{"compound": "stack of orthorhombic Hf0.5Zr0.5O2 between W(001) electrodes with 6.0 more O per nm²", "system": "interface index 1", "method": "DFT-r2SCAN", "remark": "one small model of the interface", "areal density of W-O bonds from electrode to oxide [per nm²]": 18.0, "mean length of W-O bonds from electrode to oxide [Å]": 2.12}